Task: estimate the r²SCAN result for Sr3LaCu4O8 (Pmc21).
Answer: formation energy from the elements -2.07 eV per atom

Task: estimate the r²SCAN result for La2MgN2Cl2 (I4/mmm).
Answer: formation energy from the elements -1.93 eV per atom

Task: estimate the r²SCAN result for Ba6H8S (R-3).
Answer: formation energy from the elements -0.80 eV per atom

Task: estimate the r2SCAN+rVV10 result for Rb2MgP2Se6 (P2_1/c).
Answer: formation energy from the elements -0.88 eV per atom

Q: What does r²SCAN give for Zr6Ru5Cu (Immm)?
A: The formation energy from the elements is -0.60 eV per atom.

Q: What does r²SCAN give for HfNiCuIn (F-43m)?
A: The formation energy from the elements is -0.34 eV per atom.

Q: What does r²SCAN give for Mg4PtGa3 (Pmm2)?
A: The formation energy from the elements is -0.37 eV per atom.

Q: What does r²SCAN give for Ca6In2N (Fm-3m)?
A: The formation energy from the elements is -0.65 eV per atom.